First-principles data

- Al2 Au10 Ba1 (space group Fmmm, #69): DFT (r2SCAN) unscreened Drude plasma frequency ħω_p 4.27 eV, minimum Drude plasma frequency over polarization directions 3.89 eV, plasmonic quality factor −ε1/ε2 at 633 nm 0.67, αs (opaque sample) 30 %, daylight transmission at 10 nm thickness 24 %, bandwidth of hyperbolic dispersion 0.00 eV
- Al4 Ni1 Pd1 Sr2 (space group Amm2, #38): DFT (r2SCAN) unscreened Drude plasma frequency ħω_p 3.96 eV, minimum Drude plasma frequency over polarization directions 3.31 eV, lowest plasmon energy ħω_pl 12.56 eV, plasmonic quality factor −ε1/ε2 at 633 nm 0.38, αs (opaque sample) 42 %, daylight transmission at 10 nm thickness 43 %
- Ag5 Ga7 Y1 (space group Imm2, #44): DFT (r2SCAN) unscreened Drude plasma frequency ħω_p 4.64 eV, minimum Drude plasma frequency over polarization directions 4.57 eV, lowest plasmon energy ħω_pl 12.92 eV, plasmonic quality factor −ε1/ε2 at 633 nm 0.59, αs (opaque sample) 29 %, daylight transmission at 10 nm thickness 17 %
- Pd2 Sr1 Zn2 (space group I4/mmm, #139): DFT (r2SCAN) unscreened Drude plasma frequency ħω_p 4.31 eV, minimum Drude plasma frequency over polarization directions 3.51 eV, lowest plasmon energy ħω_pl 10.43 eV, plasmonic quality factor −ε1/ε2 at 633 nm 1.0, αs (opaque sample) 32 %, daylight transmission at 10 nm thickness 38 %
- La1 Ni1 Si1 (space group P213, #198): DFT (r2SCAN) unscreened Drude plasma frequency ħω_p 2.15 eV, lowest plasmon energy ħω_pl 13.71 eV, plasmonic quality factor −ε1/ε2 at 633 nm 0.18, αs (opaque sample) 45 %, daylight transmission at 10 nm thickness 26 %, ⟨ε2^inter⟩ (800–2500 nm) 28
- Ir1 Li2 Pd1 Sc2 Sn2 (space group P-4m2, #115): DFT (r2SCAN) unscreened Drude plasma frequency ħω_p 3.11 eV, minimum Drude plasma frequency over polarization directions 2.87 eV, lowest plasmon energy ħω_pl 1.04 eV, transparency window width above the plasmon energy 0.00 eV, αs (opaque sample) 58 %, daylight transmission at 10 nm thickness 26 %
- Nb1 Si1 Ta1 (space group Fmmm, #69): DFT (r2SCAN) unscreened Drude plasma frequency ħω_p 3.41 eV, minimum Drude plasma frequency over polarization directions 3.00 eV, lowest plasmon energy ħω_pl 20.81 eV, αs (opaque sample) 44 %, daylight transmission at 10 nm thickness 18 %, bandwidth of hyperbolic dispersion 0.00 eV
- Au5 Pt1 Sc6 (space group Immm, #71): DFT (r2SCAN) unscreened Drude plasma frequency ħω_p 5.18 eV, minimum Drude plasma frequency over polarization directions 4.92 eV, lowest plasmon energy ħω_pl 11.98 eV, plasmonic quality factor −ε1/ε2 at 633 nm 0.72, αs (opaque sample) 39 %, daylight transmission at 10 nm thickness 62 %
- Pd3 Zn1 Zr8 (space group P4/mmm, #123): DFT (r2SCAN) unscreened Drude plasma frequency ħω_p 3.65 eV, minimum Drude plasma frequency over polarization directions 2.78 eV, lowest plasmon energy ħω_pl 13.19 eV, plasmonic quality factor −ε1/ε2 at 633 nm 0.15, αs (opaque sample) 39 %, daylight transmission at 10 nm thickness 18 %
- Ba1 Ca2 Cu1 Mg1 (space group P4/mmm, #123): DFT (r2SCAN) unscreened Drude plasma frequency ħω_p 2.81 eV, minimum Drude plasma frequency over polarization directions 2.72 eV, lowest plasmon energy ħω_pl 8.98 eV, plasmonic quality factor −ε1/ε2 at 633 nm 0.68, αs (opaque sample) 41 %, daylight transmission at 10 nm thickness 45 %
- Al1 Ca2 In3 Ir2 (space group Cm, #8): DFT (r2SCAN) unscreened Drude plasma frequency ħω_p 4.32 eV, minimum Drude plasma frequency over polarization directions 2.80 eV, lowest plasmon energy ħω_pl 13.21 eV, plasmonic quality factor −ε1/ε2 at 633 nm 0.14, αs (opaque sample) 42 %, daylight transmission at 10 nm thickness 33 %
- Al1 Pt1 Ti1 Zn1 (space group F-43m, #216): DFT (r2SCAN) unscreened Drude plasma frequency ħω_p 4.08 eV, lowest plasmon energy ħω_pl 15.38 eV, αs (opaque sample) 50 %, daylight transmission at 10 nm thickness 28 %, ⟨ε2^inter⟩ (800–2500 nm) 14